Simulation summary

With RPBE on r2SCAN geometries, we obtain for one impact of a neutral 50 eV Ar atom on clean monoclinic HfO2(-111) surface (incident along the normal, on a line that passes 0.83 Å from O 1.0 Å below the top and 1.46 Å from Hf 1.5 Å below the top, slab at 0 K, at the moment of the greatest force on the projectile) (remark: not checked against measurements; one trajectory, not a mean) a potential energy U, with U = 0 for the slab at rest and the projectile infinitely far away of 23.42 eV.
With PBEsol on r2SCAN geometries, we obtain for one impact of a neutral 4 eV Xe atom on bare Pt(111) (incident at 45° from the normal, on a line that passes 1.63 Å from Pt at the top and 1.95 Å from Pt at the top, slab at 0 K, at the moment of the greatest force on the projectile) (remark: not checked against measurements; one trajectory, not a mean) a potential energy U, with U = 0 for the slab at rest and the projectile infinitely far away of 1.12 eV.
With PBEsol on r2SCAN geometries, we obtain for one impact of a neutral 8 eV He atom on clean W(100) (incident along the normal, on a line that passes 1.86 Å from W at the top and 1.91 Å from W at the top, slab at 0 K, at the moment of the greatest force on the projectile) (remark: not checked against measurements; one trajectory, not a mean) a potential energy U, with U = 0 for the slab at rest and the projectile infinitely far away of 6.20 eV.
Calculations on one impact of a neutral 25 eV Ar atom on F-terminated Si(100)-(2×1) (one F per dimer atom) (incident along the normal, on a line that passes 1.31 Å from Si 2.5 Å below the top and 0.63 Å from Si 3.9 Å below the top, slab at 0 K, at the moment of the greatest force on the projectile) with r2SCAN+rVV10 on r2SCAN geometries (remark: not checked against measurements; one trajectory, not a mean) yield a potential energy U, with U = 0 for the slab at rest and the projectile infinitely far away of 9.93 eV.